Simulation summary

* NiAs-type PdTe, Br_Te defect, 1-in-16 replacement: DFT (PBEsol) energy of substitution 0.32 eV
* In2 Pd7 Sr3 (R-3m, no. 166), Na_Sr defect (20-fold site), 1-in-12 replacement: hybrid DFT (HSE06) energy of substitution 0.64 eV
* Ag1 La2 P4 Pd3 (C222, no. 21), Au_Pd defect (4-fold site), 1-in-9 replacement: vdW-DF2 energy of substitution 0.60 eV
* Cu5 Mo1 (P4/mmm, no. 123), Au_Cu defect (site 2 of 3), 1-in-45 replacement: PET-MAD-S 1.6 (machine-learned potential) energy of substitution -0.05 eV
* Ge6 Ni1 Y2 (Pm, no. 6), Zr_Y defect (10-fold site), 1-in-8 replacement: DFT (r2SCAN) energy of substitution 0.64 eV
* As1 Cu2 O4 (I41/amd, no. 141), Si_As defect, 1-in-4 replacement: r2SCAN+D3(BJ) (remark: doubtful: it includes the strain energy of another functional's geometry) energy of substitution -4.85 eV
* O4 Sn3 (P21/c, no. 14), Ru_Sn defect (3-fold site), 1-in-12 replacement: hybrid DFT (HSE06) (remark: doubtful: it includes the strain energy of another functional's geometry) energy of substitution 3.68 eV
* Br1 Cl3 Cs4 (Cmmm, no. 65), I_Cl defect (site 2 of 2), 1-in-12 replacement: MACE-MPA-0 (machine-learned potential) energy of substitution 0.83 eV
* CuO (I4/m), Ag substituting for Cu, 1 in 16: TM (remark: doubtful: it includes the strain energy of another functional's geometry) energy of substitution 0.82 eV
* Cd1 P1 Sb1 Sn1 (I212121, no. 24), tin-site vanadium, 1-in-8 replacement: rMS-RPBEl (remark: doubtful: it includes the strain energy of another functional's geometry) energy of substitution 0.63 eV
* YAlO3 (Pnma), Pb substituting for Y, 1 in 8: DFT (PBEsol) energy of substitution 7.67 eV
* Hf1 Se1 (I41md, no. 109), Ti_Hf defect, 1-in-18 replacement: mBEEF (remark: doubtful: it includes the strain energy of another functional's geometry) energy of substitution 0.06 eV
* Cd4 Hg1 S7 Zn2 (Cm, no. 8), Sb_S defect (site 3 of 7), 1-in-21 replacement: PET-OMat-S+D3(BJ) (machine-learned potential) energy of substitution 2.62 eV
* 2H-NbS2, Se_Nb defect, 1-in-8 replacement: HSE06+D3(BJ) energy of substitution 5.03 eV
* Al3 Cu2 (P-3m1, no. 164), Li_Al defect (6-fold site), 1-in-18 replacement: DFT-LDA (remark: doubtful: it includes the strain energy of another functional's geometry) energy of substitution -0.72 eV
* Nb2CSe2, Si substituting for C in a sheet, 1 in 9: PET-OMAD-S (machine-learned potential) energy of substitution 1.77 eV